DFT results

third transition state in the aqueous cleavage of the Si-N bond of Si(NHSiH3)(OH)2-NHSiH3 (a cluster model of silicon nitride) by F⁻ with NH4⁺, 3 further explicit waters, etchant at 1 mol/L, its parts already together, associative path; at this point: Si-N breaks by B3LYP-D4/C-PCM => internuclear distance of the scissile Si–N bond to the leaving group 2.463 Å, imaginary frequency magnitude 155 cm⁻¹
reaction Pt(Cp)* + O* → Pt(cyclo[CCHCHCHCH])* + OH* on Pt(111) by harmonic transition-state theory on optB88-vdW//rev-vdW-DF2 (remark: the same calculation in rev-vdW-DF2 missed its lab check on barriers) => lg(k_f/s⁻¹) at 200 °C, site-normalised, unit coverages 0.7, lg(k_f/s⁻¹) at 300 °C, site-normalised, unit coverages 2.6, lg(k_f/s⁻¹) at 400 °C, site-normalised, unit coverages 4.0